Simulation summary

r2SCAN+rVV10 run on Ru(0001), with a quarter layer of O in hcp hollows (2×2), Cl atom (bonded to 3 Ru of the surface; one of 2 alike) of reacted Cl2 (split into 2 × Cl (on Ru)), coverage 0.99 per nm² (remark: other products may be lower) finished: closest Cl–Ru contact distance to the surface = 2.44 Å, length of the longest bond from chlorine to surface ruthenium = 2.51 Å, height above the topmost non-hydrogen atom of the adsorbate-free surface = 0.8 Å